First-principles data

Compound, Symmetry, System, Theory, "Coherence fraction κC/κL at 300 K (MLIP, BTE) [%]", Fractional four-phonon scattering rate Γ4/Γ_tot of heat-carrying phonons at 300 K from the Boltzmann transport equation (BTE) using an ML interatomic potential [%], "MFP below which phonons contribute 50% of κ_lat at 300 K (ML potential, BTE) [nm]", "κ_lat (a axis, 300 K, MLIP-BTE) [W m-1 K-1]", Phononic thermal conductivity κph parallel to the crystallographic b axis at 300 K from the BTE with a machine learning potential (MLP) [W m-1 K-1], "c-axis phonon thermal conductivity κph at T = 300 K (Boltzmann transport equation, MLFF) [W m-1 K-1]"
Mg3ZnS4, Pmn21, temperature: 300, "Boltzmann equation in PET-MAD, on a structure that the potential relaxed and DFT didn't", 1.40, 8.9, 102.9, 15.94, 13.83, 16.12